Computed values

crystal	system	theory	remark	result
single C impurity on a lattice site in the uppermost plane of the stepped (10$\bar{1}$5) surface of Ru	C moves off-site on relaxation	rev-vdW-DF2	this method missed its lab check on pure metals	substitutional defect formation energy (μ_C from gaseous CH$_{4}$ minus 2 H$_{2}$, μ_Ru from bulk solid Ru) 1.98 eV; segregation energy E$_{seg}$ with respect to the same type of site at a depth of 3.9 Å (negative if this site is favoured) -2.30 eV
IrSi(011) slab with one Cu atom substituted at the Ir site 3.5 Å below its Si-terminated surface	unit cell with b < a < c	BEEF-vdW on rescaled rev-vdW-DF2 geometries	the same calculation in rev-vdW-DF2 missed its lab check on pure metals	energy to replace one iridium atom with copper using the elemental solids as reservoirs 0.82 eV
single silver atom substituted into the rhodium lattice 3.7 Å beneath the (100) face	-	RPBE on rescaled rev-vdW-DF2 geometries	the same calculation in rev-vdW-DF2 missed its lab check on pure metals	energy to replace one rhodium atom with silver using the elemental solids as reservoirs 1.09 eV
S_Ni in FM Ni(100) (site depth 1.7 Å)	S moves off-site on relaxation	RPBE on rescaled rev-vdW-DF2 geometries	the same calculation in rev-vdW-DF2 missed its lab check on pure metals; metastable, as the impurity lies over 1 eV lower away from the site	substitutional formation energy (S from H$_{2}$S(g) − H$_{2}$(g), Ni to ferromagnetic solid Ni) 0.56 eV; segregation energy E$_{seg}$ with respect to the same type of site at a depth of 5.2 Å (negative if this site is favoured) -0.34 eV
C in place of one Si atom 0.6 Å below the Si-terminated C54-TiSi2(111) surface	axes a < b < c	RPBE on rescaled rev-vdW-DF2 geometries	the same calculation in rev-vdW-DF2 missed its lab check on pure metals; the clean surface is partly reconstructed; a host atom moved far off its site	substitutional defect formation energy (μ_C from gaseous CH$_{4}$ minus 2 H$_{2}$, μ_Si from bulk solid Si) 2.65 eV; segregation energy E$_{seg}$ with respect to the same type of site at a depth of 4.4 Å (negative if this site is favoured) -1.55 eV
Al-terminated Al$_{3}$Ti(110) slab with Ge substituted at one Al site 1.1 Å below the surface	-	r²SCAN+rVV10 on rescaled rev-vdW-DF2 geometries	the same calculation in rev-vdW-DF2 missed its lab check on pure metals	energy to replace one aluminum atom with germanium using the elemental solids as reservoirs -0.21 eV; segregation energy E$_{seg}$ with respect to the same type of site at a depth of 4.0 Å (negative if this site is favoured) -0.01 eV
Mo_Ir defect 2.3 Å beneath the Al/Ir-terminated (110) surface of IrAl	-	RPBE on rescaled rev-vdW-DF2 geometries	the same calculation in rev-vdW-DF2 missed its lab check on pure metals	energy to replace one iridium atom with molybdenum using the elemental solids as reservoirs 2.34 eV; segregation energy E$_{seg}$ with respect to the same type of site at a depth of 4.4 Å (negative if this site is favoured) 0.20 eV
Si-terminated NbSi$_{2}$(10$\bar{1}$2) slab with Ti substituted at one Si site 0.4 Å below the surface	-	BEEF-vdW on rescaled rev-vdW-DF2 geometries	the same calculation in rev-vdW-DF2 missed its lab check on pure metals	energy to replace one silicon atom with titanium using the elemental solids as reservoirs 0.94 eV; segregation energy E$_{seg}$ with respect to the same type of site at a depth of 4.1 Å (negative if this site is favoured) -0.06 eV
Cl_Ni defect 0.2 Å beneath the Al/Ni-terminated (110) surface of NiAl	Cl moves off-site on relaxation	r²SCAN+rVV10 on rescaled rev-vdW-DF2 geometries	the same calculation in rev-vdW-DF2 missed its lab check on pure metals	energy to replace nickel with chlorine, using ferromagnetic solid nickel and gas-phase HCl minus ½ H$_{2}$ as reservoirs -0.41 eV; segregation energy E$_{seg}$ with respect to the same type of site at a depth of 4.2 Å (negative if this site is favoured) -5.05 eV
B in place of one N atom 4.3 Å below the TiN(100) surface	-	r²SCAN+rVV10 on rescaled rev-vdW-DF2 geometries	the same calculation in rev-vdW-DF2 missed its lab check on pure metals	substitution energy (B taken from gaseous BH3 minus 3/2 H2, N returned to gaseous NH3 minus 3/2 H2) 0.73 eV
single bromine atom substituted into the tungsten lattice 4.4 Å beneath the (110) face	-	RPBE on rescaled rev-vdW-DF2 geometries	the same calculation in rev-vdW-DF2 missed its lab check on pure metals	E$_{f}$(Br_W) vs. HBr(g) − 0.5 H$_{2}$(g) and solid W 5.50 eV
Sc-terminated ScSi(010) slab with B substituted at one Sc site 2.6 Å below the surface	axes c < a < b, B relaxes off the site	RPBE on rescaled rev-vdW-DF2 geometries	the same calculation in rev-vdW-DF2 missed its lab check on pure metals; metastable, as a structure with a displaced host atom lies over 1 eV lower	E$_{subst}$ for B replacing Sc, with μ(B) = E(BH$_{3}$, gas) − (3/2)E(H$_{2}$, gas) and μ(Sc) = E(solid Sc) per atom 3.32 eV
F in place of one Si atom 2.7 Å below the Si-terminated hexagonal MoSi2(10-11) surface	F relaxes off the site	RPBE on rescaled rev-vdW-DF2 geometries	the same calculation in rev-vdW-DF2 missed its lab check on pure metals	E$_{f}$(F_Si) vs. HF(g) − 0.5 H$_{2}$(g) and solid Si 3.18 eV; segregation energy E$_{seg}$ with respect to the same type of site at a depth of 4.5 Å (negative if this site is favoured) -0.48 eV
Sn_Co in FM Co(0001) (site depth 4.0 Å)	-	RPBE on rescaled rev-vdW-DF2 geometries	the same calculation in rev-vdW-DF2 missed its lab check on pure metals	substitution energy (Sn taken from solid α-Sn, Co returned to ferromagnetic solid Co) 0.85 eV
single S-for-Cu substitution in the uppermost atomic plane of Cu(100)	S moves off-site on relaxation	BEEF-vdW on rescaled rev-vdW-DF2 geometries	the same calculation in rev-vdW-DF2 missed its lab check on pure metals	incorporation energy of S in place of Cu (vs. gaseous H$_{2}$S less H$_{2}$ for S, crystalline Cu for the removed atom) -0.94 eV; segregation energy E$_{seg}$ with respect to the same type of site at a depth of 5.4 Å (negative if this site is favoured) -1.63 eV
substitutional Sn at the Al site 2.2 Å below the Al/Rh-terminated RhAl(110) surface	-	RPBE on rescaled rev-vdW-DF2 geometries	the same calculation in rev-vdW-DF2 missed its lab check on pure metals	energy change on replacing one aluminum atom with tin (source: solid α-tin, sink: solid aluminum) 1.92 eV; segregation energy E$_{seg}$ with respect to the same type of site at a depth of 4.3 Å (negative if this site is favoured) -0.24 eV
Na on Ta's site in amorphous Ta75Si25	mean over sites	r2SCAN meta-GGA	not checked against measurements; a learned potential made the glass	site-substitution energy against elemental bulk Na and Ta 3.10 eV
Cu in place of one Ir atom 1.8 Å below the Ir(100) surface	-	rev-vdW-DF2	this method missed its lab check on pure metals; the real surface reconstructs, unlike this one	energy to replace one iridium atom with copper using the elemental solids as reservoirs 0.59 eV; segregation energy E$_{seg}$ with respect to the same type of site at a depth of 3.8 Å (negative if this site is favoured) 0.06 eV
single sulfur atom substituted into the palladium lattice 2.3 Å beneath the (111) face	S moves off-site on relaxation	r²SCAN+rVV10 on rescaled rev-vdW-DF2 geometries	the same calculation in rev-vdW-DF2 missed its lab check on pure metals	incorporation energy of S in place of Pd (vs. gaseous H$_{2}$S less H$_{2}$ for S, crystalline Pd for the removed atom) -0.24 eV; segregation energy E$_{seg}$ with respect to the same type of site at a depth of 4.5 Å (negative if this site is favoured) -0.23 eV
Ta in place of one Ni atom 4.4 Å below the Ni-terminated δ-Ni2Si(100) surface	axes b < a < c	rev-vdW-DF2	this method missed its lab check on pure metals; the clean slab may be magnetic; run without spin, though it may be magnetic	E$_{f}$(Ta_Ni) vs. solid Ta and FM bulk Ni 1.02 eV
Mg on Ta's site in amorphous Cu50Ta50	mean over sites	PBEsol on r²SCAN geometries	not checked against measurements; a learned potential made the glass; only 2 sites gave a value	site-substitution energy against elemental bulk Mg and Ta 0.75 eV
ZrSi$_{2}$(021) slab with one C atom substituted at the Zr site 1.1 Å below its Si-terminated surface	axes c < a < b, C relaxes off the site	r²SCAN+rVV10 on rescaled rev-vdW-DF2 geometries	the same calculation in rev-vdW-DF2 missed its lab check on pure metals; metastable, as a structure with a displaced host atom lies lower	substitutional defect formation energy (μ_C from gaseous CH$_{4}$ minus 2 H$_{2}$, μ_Zr from bulk solid Zr) 6.23 eV; segregation energy E$_{seg}$ with respect to the same type of site at a depth of 4.6 Å (negative if this site is favoured) -0.63 eV
substitutional C at the Ni site 0.5 Å below the Ni/Si-terminated NiSi(111) surface	C relaxes to an off-site position, axes chosen so that b < a < c	rev-vdW-DF2	this method missed its lab check on pure metals	formation energy of substitutional C from gaseous CH$_{4}$, yielding 2 H$_{2}$(g) and ferromagnetic bulk Ni 3.21 eV; segregation energy E$_{seg}$ with respect to the same type of site at a depth of 4.0 Å (negative if this site is favoured) -0.74 eV
C in place of one Si atom in the top plane of the Si-terminated TaSi2(10-12) surface	-	rev-vdW-DF2	this method missed its lab check on pure metals	substitutional defect formation energy (μ_C from gaseous CH$_{4}$ minus 2 H$_{2}$, μ_Si from bulk solid Si) 3.20 eV; segregation energy E$_{seg}$ with respect to the same type of site at a depth of 4.2 Å (negative if this site is favoured) -0.89 eV